| crystal | space group | case | functional | result |
|---|---|---|---|---|
| cubic SrF2 | Fm-3m | +4.5% shear strain between [001] and [110] | r²SCAN | mean nearest-neighbour distance 2.479 Å; shortest Sr–neighbor distance in the first coordination shell 2.479 Å; longest Sr–neighbour distance in the first coordination sphere 2.544 Å |
| SSeW | #187 | sheared by +1.2% between the [11̄00] and [0001] axes | HSE06+D3 | mean nearest-neighbour distance 2.453 Å; shortest S–neighbor distance in the first coordination shell 2.403 Å; longest S–neighbour distance in the first coordination sphere 2.404 Å |
| HfZnZr | #194 | in the HfZrAl lattice | r²SCAN | mean nearest-neighbour distance 2.856 Å; mean bond length between the Zn site and its 11 nearest neighbours 3.032 Å |
| Al₂B₂GaN₅ | #8 | sheared by +3.6% between the [001] and [010] axes | HSE06 | mean nearest-neighbour distance 1.669 Å; shortest B–neighbor distance in the first coordination shell 1.561 Å; longest B–neighbour distance in the first coordination sphere 1.761 Å |